Calculated properties

low-density a-InGaZnO4 (ρ = 5.24 g/cm³), In atom (neighbours O at 2.10, 2.12, 2.13, 2.13 and 2.20 Å; nearest metal Ga at 2.91 Å; 2.89 Å from the defect) at interstitial H (charge +1; as a hydroxyl; nearest metals In at 2.6 Å, In at 2.6 Å, In at 2.9 Å, Ga at 3.1 Å and In at 3.1 Å) by DFT-r2SCAN (remark: not checked against measurements; a learned potential made the glass; without the cell's charged background, about 0.2 eV higher per unit of positive charge; with the core hole its sign may differ) → initial-state In 1s core-level binding energy shift relative to the In average in the defect-free film 0.34 eV, In 1s BE shift (initial state only, same atom, defective minus pristine) 0.20 eV
indium zinc oxide (amorphous, 1 In per 1 Zn), In atom (bonded to 6 O; 3.95 Å from the defect) at an O vacancy (charge 0; the missing O was bonded to 1 In and 3 Zn; nearest metals In at 1.5 Å, Zn at 1.7 Å, Zn at 2.4 Å, Zn at 2.4 Å and In at 3.4 Å) by DFT-r2SCAN (remark: not checked against measurements; a learned potential made the glass; with the core hole its sign may differ) → initial-state In 1s core-level binding energy shift relative to the In average in the defect-free film 0.09 eV, In 1s BE shift (initial state only, same atom, defective minus pristine) 0.00 eV